DFT results

The reaction Ge-Ge + H2S → Ge-SH + H-Ge of one molecule with one Ge-Ge bond in vitreous GeSe (at one 2.5 Å bond picked for a low product and as typical, with the attacked Ge bonded to 3 Se and 1 Ge, and the leaving Ge to 4 Ge at angles of 82°, 107° and 112° to the bond) was studied in r2SCAN on r2SCAN+rVV10 geometries (remark: not checked against measurements; a learned potential made the glass), where its energy of the unreacted molecule adjacent to the bond vs. the isolated molecule and guest-free glass equals 1.30 eV.
Within RPBE on r2SCAN geometries, Ge_Ta in a-Ta40W35Si25 (mean over sites) (remark: not checked against measurements; a learned potential made the glass; only 1 site gave a value; sites were chosen for an easy hop of the host's atom) is found to have a binding energy of the solute–V_Ta pair at neighbouring sites (positive = bound) of 0.33 eV, an energy barrier for hopping into an adjacent Ta vacancy of 0.05 eV and a ΔEa vs Ta self-diffusion, vacancy hop (barrier difference − binding) of -0.69 eV.
Within HSE06 on r2SCAN geometries, interstitial molybdenum (Mo_i) diffusion in tantalum nitride (P-62m) (remark: not checked against measurements; a lower path may be missing; a hybrid on so coarse a k-mesh is unreliable in a metal) is found to have an Em in the (001) plane of 2.21 eV.
Within DD-RSH-CAM, a gold-for-aluminum substitution in YAG (YAG) (Ia-3d) (on the 24d site with 4 O neighbours at a mean 1.77 Å) (remark: spin-orbit coupling matters here, and is left out; less sure for a partly filled d or f shell; the host's gap may be too wide) is found to have a donor level (+/0) above Ev of 2.81 eV, a donor ionization energy (+/0) of 5.27 eV, an acceptor ionization energy (0/−) of 3.89 eV, an acceptor level (0/−) below Ec of 4.19 eV, a double acceptor level (−/2−) above Ev of 4.61 eV and a double acceptor level (−/2−) below Ec of 3.47 eV.
A defect pair of a silicon-for-zirconium substitution and an oxygen monovacancy in baddeleyite (zirconia) (charge -1, spin 1/2, on the O site with 3 Zr at a mean 2.09 Å, about C1 symmetry, nucleus: O with 3 Zr at 2.06 to 2.15 Å, 2.95 Å from the atom with the most spin) was studied in DD-PBE0 on HSE06 geometries, where its Fermi contact hyperfine coupling a_iso of ¹⁷O equals -12.2 MHz, its A_dip(¹⁷O) (A∥ = A_iso + 2A_dip) equals -1.13 MHz, its ¹⁷O quadrupolar coupling constant CQ equals -0.89 MHz and its atomic spin population (Voronoi partitioning) equals 0.020 electrons.
Within HSE06+D3(BJ), a W vacancy near the amorphous Al2O3/monolayer WSe2 interface (3.2 Å into the monolayer WSe2 from interface 2, at a site bonded to 6 Se) (remark: one site in one model; includes a wider rearrangement of the stack; the carrier is trapped on other atoms nearby; not converged with the cell's size; a broken-symmetry spin state; this method missed its lab check) is found to have a U_eff = E(q+1) + E(q−1) − 2E(q) at q = -2 of -0.05 eV and a U_eff = E(q+1) + E(q−1) − 2E(q) at q = -3 of 0.96 eV.
self-trapped holes (a peroxide at charge +2) in amorphous Ga-Zn oxide (Ga:Zn = 2:1) (mean over sites at the top of the valence band) was studied in HSE06 hybrid DFT (remark: a learned potential made the glass; not checked against measurements, and a related check on crystals missed), where its transition level (2+/0) below Ec equals 2.41 eV and its transition level (2+/0) above Ev equals 0.69 eV.
An In atom (bonded to 4 O at 2.05 to 2.08 Å) in amorphous oxide of In and Ga in the atomic ratio 2:1 (defect-free, quenched sample 6) was studied in r2SCAN with semicore states (remark: such values missed their lab check, which had only other elements; a learned potential made the glass), where its quadrupole coupling constant C_Q of ¹¹⁵In equals 171 MHz.
A barium-for-indium substitution in InAl3As4 (P-43m) (an ordered alloy) was studied in r2SCAN meta-GGA, where its Bader charge of the Ba atom in charge state +1 equals 1.28 e and its Bader charge of the Ba atom in charge state -1 equals 1.29 e.
Within PBE0-D3(BJ)/SMD//B3LYP-D4, the aqueous cleavage of the Si-N bond of SiF3-NHCH3 (a cluster model of SiCN) by H3PO4 (3 further explicit waters, etchant at 1 mol/L, associative path) (remark: this method missed its lab check; in ωB97M-V/SMD it lies below a neighboring minimum, so is no barrier from that side) is found to have a ΔG_TS4 relative to the sum of the isolated reactants (H transfer, T = 25 °C) of -61.7 kJ mol⁻¹.
C on O's site next to Zn on Ga's site in β-Ga2O3 (C2/m) (charge 0, at a 3-fold site of O and a 4-fold site of Ga, C1 symmetry, local vibrational mode: the only one, mainly a stretch of O-C) was studied in r2SCAN meta-GGA (remark: its lab check passed, but had no case like this; may lie within the host's longitudinal optical band), where its change in harmonic vibrational frequency on ¹⁸O labelling of one ¹⁶O lying 1.48 Å from the C of the defect equals -12.6 1/cm.
Within r2SCAN+rVV10, yttrium and molybdenum co-doped o-HfO2 (Pbcn), dopant contents 12.5% Y and 6.25% Mo of cation sites (stress-free, one quasi-random Hf26Y4Mo2O64 cell) is found to have an effective coordination number around Y of 5.7, a mean bond length around Y of 2.221 angstrom, an effective coordination number around Hf of 5.7, a mean bond length around Hf of 2.079 angstrom, an effective coordination number around Mo of 5.0 and a mean bond length around Mo of 1.874 angstrom.
the wet-etch step in which HF and H3O⁺ in water jointly break the Si-Ge bond of the SiGe cluster model Si(OH)3-GeH3 (3 further explicit waters, etchant at 1 mol/L, its parts already together, associative path) was studied in ωB97M-V/SMD//B3LYP-D4 (remark: this method missed its lab check; ωB97M-V's barriers for Ge and SiGe are far above those from measured etch rates), where its activation free energy at 25 °C (largest rise from the reactants or any earlier minimum) equals 73.0 kJ mol⁻¹ and its log10 of the per-bond transition state theory rate in s⁻¹ at 25 °C with 1 M preformed etchant complex equals 0.0.
Within r2SCAN meta-GGA, the W_Ru + O_i defect complex in ruthenium (P6_3/mmc) (96-site supercell, 2.81 Å apart, sharing 3 host neighbours, O beside 4 Ru) is found to have a relaxation volume difference ΔΩ_rel (pair minus sum of isolated defects) of -0.2 Å³, a max. displacement of a matrix atom of 0.37 angstrom, a Bader charge on W of 0.87 e, a minimum W-Ru distance of 2.63 angstrom, a displacement of W from the ideal lattice site of 0.05 angstrom and a Bader charge on O of -0.96 e.
The removal of one surface atom as GaCl3(g) on (10-10) surface of GaN, capped with one NH2 per top-layer Ga and one H per top-layer N, after uptake of 6.1 HCl per nm² (0.99 nm² cell) was studied in HSE06//r2SCAN+rVV10 (remark: not checked against measurements; an upper bound), where its lowest removal energy found among the sites, with any ligands supplied by the surface equals 2.60 eV.
Within DD-PBE0 on HSE06 geometries, a defect pair of boron on a lattice site and selenium on a lattice site in silicon (charge 0, spin 1/2, about Cs symmetry, nucleus: Si with 4 Si at 2.36 Å, 8.07 Å from the atom with the most spin, mean of 2 alike) (remark: probably depends on the cell's size; the isotropic part lacks core polarization) is found to have an isotropic HFCC of ²⁹Si of -13.4 MHz and an anisotropic ²⁹Si hyperfine constant b (A∥ = a + 2b) of -0.34 MHz.